Calculated properties

We ran PBEsol+DMFT on LaFeIrAsP in C222 and found that its largest screened d-shell local moment in the paramagnetic phase is 0.290 μ_B, its largest instantaneous d-electron local moment is 1.739 μ_B and its mass enhancement m*/m is 1.208. When 3R-AgGaO<sub>2</sub> (uniaxial strain ε = +1.6% along [0001]) is calculated with GGA-PBEsol (remark: doubtful), the orientationally averaged effective hole mass (harmonic average) is 0.658 m₀. We ran r²SCAN-L on rhombohedral Pd<sub>3</sub>TeSe<sub>5</sub> in R3 and found that its mean atomic volume is 21.6 A^3/atom. When hexagonal AlB<sub>2</sub> in P6/mmm is calculated with LDA, the density of states within about 0.2 eV of the Fermi energy is 0.120 states/eV per atom. We ran HSE06 on monoclinic Cs<sub>2</sub>UO<sub>2</sub>Cl<sub>4</sub> in C2/m ((001) in-plane biaxial strain of +2.25%) (remark: doubtful) and found that its conduction-band effective mass is 8.02 m₀. When Y4Sn3Si5 in C2 is calculated with optPBE-vdW, the formation energy is -0.38 eV per atom. We ran rev-vdW-DF2 on CO2 in Pa-3 and found that its formation energy is -1.38 eV per atom. We ran r²SCAN on orthorhombic ZnSnBi<sub>2</sub> in Pmmn and found that its theoretical density is 9.090 g/cm3, its average nearest-neighbor distance is 3.002 angstrom, its cell parameter a is 3.413 angstrom, its b lattice parameter is 6.084 angstrom, its c is 10.59 angstrom and its mean Zn-site bond distance (CN = 8) is 3.106 angstrom. We ran HSE06 on MgCd2SSe2 in Cm and found that its mean Mg-site bond distance (CN = 4) is 2.544 angstrom. We ran HSE06 on orthorhombic V<sub>2</sub>MoSi in Ama2 (remark: doubtful: it includes the strain energy of another functional's geometry) and found that its formation energy is -0.58 eV per atom. We ran GGA-PBEsol on orthorhombic Ru<sub>2</sub>Pt<sub>3</sub>Ag<sub>3</sub> in Pmm2 and found that its formation energy is 0.32 eV per atom. We ran r²SCAN on tetragonal LaAu<sub>2</sub>Li<sub>2</sub> in I4/mmm and found that its theoretical density is 8.576 g/cm3, its average nearest-neighbor distance is 2.810 angstrom, its cell parameter a is 4.013 angstrom, its c is 13.14 angstrom and its mean Li-site bond distance (CN = 8) is 2.776 angstrom.